Computed values

[binary-encounter-Bethe (BEB) theory on G0W0 levels//ωB97X-D3(BJ)] gaseous SO(OH)2, name: sulfurous acid (remark: not checked against measurements): total electron impact ionisation cross-section at 100 eV = 8.23 Å², total electron impact ionisation cross-section at 200 eV = 7.03 Å², total electron impact ionisation cross-section at 500 eV = 4.37 Å², total electron impact ionisation cross-section at 1000 eV = 2.71 Å²
[DFT (PBEsol)] beryllium selenide BeSe [F-43m], under uniaxial tension along [111], all other stress components relaxed (remark: not checked against measurements): nominal tensile strain at the stress maximum = 15 %
[r2SCAN meta-GGA] amorphous Ga-Zn oxide (Ga:Zn = 1:1), H atom (of a hydroxyl; nearest O at 0.984 and 1.69 Å; its O has Ga at 1.93 Å (which has 5 O), Zn at 2.04 Å (5 O)) at interstitial H (charge -1; as a hydroxyl; nearest metals Zn at 2.6 Å, Ga at 2.6 Å, Zn at 2.7 Å, Zn at 2.8 Å and Ga at 2.9 Å) (remark: such values missed their lab check, which had only other elements; a learned potential made the glass; metals trap two of the electrons): ²H C_Q = 0.229 MHz, η (EFG) = 0.05
[RPBE//r2SCAN+rVV10] bare TiN(100) facet, reaction InMe2* → InMe* + Me* (further dissociation; following InMe3 → InMe2* + Me*; the grafted In is bonded to one N of the surface), A = 1.16 nm² per surface cell (remark: not checked against measurements; its electronic state is in doubt; the reference surface relaxed to a lower form): reaction energy = -0.11 eV
[HSE06 hybrid DFT] zinc-blende BN, Si_B defect, charge 0, spin 1/2, about C3v symmetry, nucleus: B with 4 N at 1.55 to 1.57 Å, 2.58 Å from the atom with the most spin, mean of 3 alike (remark: this charge is never the stable one; the cell is far too small for this state; in a test radical the isotropic part was over 25% off the all-electron value): principal ¹¹B hyperfine coupling constant of smallest magnitude = -0.99 MHz, middle ¹¹B hyperfine tensor eigenvalue (ordered by magnitude) = -1.00 MHz, ¹¹B principal hyperfine component Azz (largest in magnitude) = 1.06 MHz, core-polarization contribution to the ¹¹B isotropic hyperfine coupling constant = -0.51 MHz
[HSE06 hybrid DFT] 4H-SiC, Ti_Si–Nᵢ center, 4H polytype, charge 0, spin 1/2, on the quasi-cubic site of Si, about Cs symmetry, nucleus: C with 1 N at 1.34 Å, 2 Si at 1.85 Å and 1 Ti at 2.05 Å, 1.34 Å from the atom with the most spin: ¹³C hyperfine tensor eigenvalue with the smallest absolute value = 16.0 MHz, principal ¹³C hyperfine coupling constant of intermediate magnitude = -30.8 MHz, principal ¹³C hyperfine coupling constant of largest magnitude = -33.4 MHz, core spin-polarisation contribution to the ¹³C Fermi contact term = -16.7 MHz
[r2SCAN+rVV10] bare Ru(0001), gain peak (mostly the C-H stretch of CH3 bonded to N; the highest in wavenumber of 3 such) in the infrared difference spectrum (after less before, reacting groups only, field normal to the surface, 20 cm-1 line width) of the step SiMe3* → SiMe2* + Me* (earlier: SiMe3(NMe2) dissociates at its bond to NMe2), 1.0 nm² cell (remark: such values missed their lab check in r2SCAN+rVV10; the product may have lower forms): ω_harm = 2985 cm^-1
[r2SCAN meta-GGA] rhodium silicide RhSi [Pnma], chlorine trapped by the rhodium vacancy, Cl with 4 Si and 1 Rh neighbors, incl. vacancy formation, μ_Cl from HCl with H₂ released, μ_Rh from pure Rh (remark: not checked against measurements): heat of solution without zero-point correction = 5.12 eV, E_sol (with ZPE) = 5.12 eV
[ωB97M-V//ωB97X-D3(BJ)] gas-phase reaction Ru(acac)2(CO) + cyclo[NHSiH2NHSiH2] → RuH(cyclo[NSiH2NHSiH2])(acac)2(CO), second reactant: a molecular model of a silazane ring of two Si; surface modeled: silicon nitride; acac: acetylacetonate: Eckart tunneling coefficient of the highest-lying transition state at 100 °C = 1, Eckart tunneling coefficient of the highest-lying transition state at 200 °C = 1, Eckart tunneling coefficient of the highest-lying transition state at 300 °C = 1, Eckart tunneling coefficient of the highest-lying transition state at 400 °C = 1
[PBEsol on HSE06 geometries] zinc-blende GaAs [F-43m], Si on As's site next to a vacancy of As, charge +1, spin 1/2, about Cs symmetry (remark: this charge is never the stable one): combined contribution of all arsenic atoms to the net spin magnetisation = 0.26 electrons, combined contribution of all gallium atoms to the net spin magnetisation = 0.73 electrons, combined contribution of all silicon atoms to the net spin magnetisation = 0.00 electrons
[G0W0@ωB97X-D3(BJ)//ωB97X-D3(BJ)] gaseous Ni(O2CH), name: (formato)nickel (remark: not checked against measurements): binding energy of occupied level 19 counted down from the HOMO, degenerate levels counted once = 33.0 eV
[B3LYP-D4/C-PCM with no outer waters] aqueous [WCl2(OH)3(H2O)]⁻, octahedral, triplet: minimum tungsten-to-chlorine bond distance = 2.459 Å, longest W–Cl bond length = 2.467 Å, shortest tungsten–hydroxide bond length = 1.944 Å, length of the longest tungsten–hydroxide bond = 1.986 Å, W–OH2 bond length = 2.311 Å
[r2SCAN meta-GGA] zinc-blende GaSb, S_Sb defect, charge +1, Td symmetry, local vibrational mode: the only one, mostly of atoms other than the defect's S, in a phonon gap (remark: its lab check passed, but had no case like this): harmonic vibrational wavenumber = 169 cm^-1, harmonic wavenumber for a supercell of 64 lattice sites with single-k-point sampling = 169 cm^-1
[LAK on r2SCAN geometries] a-InGaZnO (In:Ga:Zn = 3:2:1), Ga atom (bonded to 5 O; to 4 O without the defect; 2.61 Å from the defect) at interstitial H (charge +1; as a hydroxyl; nearest metals Ga at 2.5 Å, In at 2.6 Å, Ga at 2.6 Å, In at 2.7 Å and In at 2.8 Å) (remark: such values missed their lab check; a learned potential made the glass; the sign means little, as η is near 1): ⁷¹Ga C_Q = 7.1 MHz
[r2SCAN ΔSCF] w-AlN, Li_Al–O_N center, charge -1, atom: O with 3 Al at 1.85 to 1.86 Å and 1 Li at 2.18 Å, part of the defect (remark: such values missed their lab check): O 1s core-level shift with respect to O_N in the +1 charge state = -1.74 eV, initial-state component of the O 1s XPS chemical shift, referenced to oxygen substituting for nitrogen in the +1 charge state = -1.95 eV, final-state relaxation contribution to the O 1s BE shift (reference: O on the N sublattice at charge +1) = 0.21 eV
[r2SCAN meta-GGA] a-Ga-Zn-O (cation ratio Ga:Zn = 5:1), O atom (bonded to 2 Ga and 1 Zn; 2.65 Å from the defect) at interstitial H (charge +1; as a hydroxyl; nearest metals Ga at 2.5 Å, Ga at 2.5 Å, Ga at 2.8 Å, Zn at 3.1 Å and Zn at 3.3 Å) (remark: not checked against measurements; a learned potential made the glass; without the cell's charged background, about 0.2 eV higher per unit of positive charge; with the core hole its sign may differ): initial-state O 1s core-level binding energy shift relative to the O average in the defect-free film = -0.26 eV, initial-state ΔBE(O 1s) vs. the same atom without the defect = 0.09 eV
[LAK on r2SCAN geometries] a-InGaZnO (In:Ga:Zn = 2:1:3), Zn atom (bonded to 4 O; 3.42 Å from the defect) at an O vacancy holding two H (charge +2; as one H on metal and a hydroxyl; the missing O was bonded to 4 In; nearest metals In at 2.2 Å, In at 2.2 Å, In at 2.5 Å, Zn at 3.0 Å and In at 3.1 Å) (remark: such values missed their lab check; a learned potential made the glass; includes a lasting rearrangement of the glass): nuclear quadrupole coupling constant C_Q of ⁶⁷Zn = 35.1 MHz
[HSE06 hybrid DFT] near-interface C interstitial in nitrided SiO₂/4H-SiC on the polar faces, 1.8 Å into the amorphous SiO2 from interface 1, the Si face, (0001), of 4H-SiC against nitrided SiO2, bonded to 1 C + 1 H at charge +2, bonded to 1 C + 2 Si at charge -2 (remark: one site in one model; the defect moves or rebonds away from this site): net magnetic moment (spin only) in charge state +1 = 1 Bohr magnetons, C–H bond length, the shortest bond of the C atom, in charge state +1 = 1.088 Å, IAO charge on the carbon atom (q = +1) = -0.41 e, maximum on-site spin moment from Hirshfeld partitioning, on C, charge state +1 = 0.65 Bohr magnetons
[rev-vdW-DF2] (2×1) reconstruction of clean Si(001), band of the antisymmetric Si-Cl stretch of Cl bonded to Si (2 modes per cell) at the reacting site after the step SiHCl3(g) → SiCl3* + H* (at the two atoms of one dimer (bare Ge and bare Ge)), in-plane cell area of 2.4 nm² (remark: not checked against measurements; the product may have lower forms): IIR per cell (E ⊥ surface) = 30 km/mol
[harmonic transition-state theory on RPBE//rev-vdW-DF2] cyclo[CCH₂CH₂CHCHCH₂CH₂CH]_ad + O_ad → cyclo[CCH₂CH₂CHCHCH₂CHCH]_ad + OH_ad on the (100) surface of Rh: lg(kf/s⁻¹) at 200 °C, site-normalised, unit coverages = 1.7, lg(kf/s⁻¹) at 300 °C, site-normalised, unit coverages = 3.6, lg(kf/s⁻¹) at 400 °C, site-normalised, unit coverages = 4.9, log10 of the reverse rate constant in s⁻¹ at 300 °C, per site at unit coverages = -1.4
[r2SCAN+rVV10] polar orthorhombic (Pca21) ZrO2 with Sc on 12.5% of the cation sites and compensating vacancies on 3.12% of the O sites, (001) film at +2% biaxial strain, one quasi-random Zr28Sc4O62 cell, uniform polarization reversal through the tetragonal structure (remark: the polar phase is strongly distorted; the tetragonal structure is distorted): saddle-point volume per cation site = 34.76 Å³, computed electronic band gap (at the transition state) = 4.27 eV
[RPBE on r2SCAN geometries] Mo2C [Pbcn], Si on Mo's site, rich limits set by the pure elements or spontaneous vacancies, ignoring other compounds (remark: not checked against measurements): solution energy of Si under Mo-rich conditions, relative to bulk Si = 1.93 eV, solution energy of Si under C-rich conditions, relative to bulk Si = 1.65 eV
[r2SCAN ΔSCF on HSE06 geometries] Al₂O₃/cation-terminated In₀.₅Ga₀.₅As(001), O atom (bonded to 3 Al at 1.75 to 1.86 Å; 1.6 Å from the defect's centre; 2.2 Å into the amorphous Al2O3 from the interface) at an O vacancy (charge 0; 1.7 Å into the amorphous Al2O3 from the interface) in a stack (remark: atoms' shifts narrowly missed their lab check; one small model of the interface; the alloy is an ordered stand-in; includes a wider rearrangement of the stack; its carriers may lie in a trap of the stack's own): ΔBE(O 1s) vs. the interior mean of defect-free amorphous Al₂O₃ = 1.04 eV
[rev-vdW-DF2] Ni(111) with adsorbed cyclo-C(CH₃)N(CH₃)SiHN(CH₃) (remark: some starts fell apart, so it may be short-lived): minimum adsorbate–surface C–Ni distance = 2.10 Å, minimum adsorbate–surface N–Ni distance = 2.00 Å, minimum adsorbate–surface Si–Ni distance = 2.18 Å, r(C–C) within the adsorbate = 1.50 Å, maximum C–N bond distance in the adsorbate = 1.46 Å, maximum N–Si bond distance in the adsorbate = 1.98 Å
[HSE06 hybrid DFT] Ga vacancy near the pseudomorphic Al₀.₅Ga₀.₅N/GaN(0001) interface, d = 4.1 Å from interface 1 into Al₀.₅Ga₀.₅N, the Ga face (0001) of GaN against Al₀.₅Ga₀.₅N, 4-fold N coordination (remark: one site in one model; the defect moves or rebonds away from this site; not converged with the cell's size; this method missed its lab check): Fermi level position above the GaN VBM where the stable charge state changes between +4 and +3 = 0.05 eV, (+4/+3) charge transition level below the CBM of GaN = 3.16 eV, Fermi level position above the Al₀.₅Ga₀.₅N VBM where the stable charge state changes between +4 and +3 = 0.32 eV, (+4/+3) charge transition level below the CBM of Al₀.₅Ga₀.₅N = 3.83 eV
[r2SCAN+rVV10 with HSE06 band edges] ordered AlSb₀.₅As₀.₅ [P-4m2], Cl_Sb defect, ordered alloy, elemental reference states for all atomic chemical potentials (remark: not checked against measurements): formation energy for EF in the middle of the band gap = -0.03 eV, most stable charge state with the Fermi level at midgap = 0.00 e
[r2SCAN ΔSCF] low-density amorphous structure of InGaZnO₄ at 5.53 grams per cubic centimetre, Zn atom (neighbours O at 1.91, 1.96, 1.98 and 2.18 Å; nearest metal Ga at 2.78 Å; 3.26 Å from the defect) at an O vacancy (charge +2; the missing O was bonded to 1 In, 1 Ga and 2 Zn; nearest metals Zn at 1.5 Å, Ga at 2.3 Å, In at 2.4 Å, Ga at 3.2 Å and Zn at 3.3 Å) (remark: not checked against measurements; a learned potential made the glass; without the cell's charged background, about 0.2 eV higher per unit of positive charge): Zn 2p BE shift vs. mean Zn BE of the defect-free film = -0.22 eV
[HSE06 hybrid DFT] As vacancy near the Al₂O₃/GaAs(001) interface with As termination, 9.4 Å into the GaAs from interface 1, the upper As-terminated (001) face of GaAs against Al2O3, at a site bonded to 4 Ga (remark: one site in one model; the defect moves or rebonds away from this site; not converged with the cell's size; this method missed its lab check): effective correlation energy U_eff at charge state -1 = 0.57 eV, effective correlation energy U_eff at charge state -2 = -0.53 eV
[HSE06 on r2SCAN geometries] fluorinated anatase TiO2(101), with 5.2 terminal F and 5.2 bridging F per nm², recoil ejection of TiF from the surface, whole-group outward normal kick of TiF (shared ligands counted), surface bonds 5 Ti-O + 1 F-Ti, Ti depth 2.80 Å below the highest atom, 1.16 nm² cell at 0 K (remark: not checked against measurements): single-point removal energy of neutral TiF with no geometry optimization = 18.15 eV
[PBEsol ΔSCF on r2SCAN+rVV10 geometries] α-cristobalite SiO2(101) with 4.9 single silanols per nm², Sn atom (in C6H18SbSi2Sn; bonded to Sb, and to O of the surface) of the adsorbed product of the step O-SnCl* + Sb(SiMe3)3 → O-Sn(Sb(SiMe3)2)* + SiMe3Cl (earlier: SnCl2 binds at O-H and loses Cl as HCl), coverage 0.61 per nm² (remark: its lab check passed, but had no case like this; its calibration, in a metal, may not carry over; the product may have lower forms; less sure, as electrons probably drifted into a level that the hole pulls down): Sn 3d5/2 BE (vs. E_vac of the adsorbate-free surface, one-point calibration to experiment) = 491.49 eV
[optB88-vdW//rev-vdW-DF2] HI on Al-terminated NiAl(100) (remark: the same calculation in rev-vdW-DF2 missed its lab check on binding energies; some starts fell apart, so it may be short-lived): harmonic Gibbs free energy of adsorption at 10 Pa and 200 °C = 0.67 eV, harmonic Gibbs free energy of adsorption at 10 Pa and 300 °C = 0.87 eV, harmonic Gibbs free energy of adsorption at 10 Pa and 400 °C = 1.07 eV
[r2SCAN meta-GGA] zinc-blende InP [F-43m], O_P–Si_In center, charge +2, Cs symmetry, local vibrational mode: the 5th highest of 7 found about its light atoms, in a phonon gap (remark: its lab check passed, but had no case like this; the defect has a further local mode, which wasn't calculated): harmonic ¹⁶O → ¹⁸O isotope shift for the defect O atom = -2.0 cm^-1, harmonic vibrational frequency shift on substituting ³⁰Si for the defect's ²⁸Si = -0.4 cm^-1